DFT results

crystal  space group  case  method  result
monoclinic ScIn$_5$Y$_2$N$_8$  Pm  -  optB88-vdW  electron effective mass 0.12 mₑ
orthorhombic Nb$_2$O$_5$  Pmmn  (010) surface, 6.4 Å thin film  PBEsol  surface energy 0.7 J m-2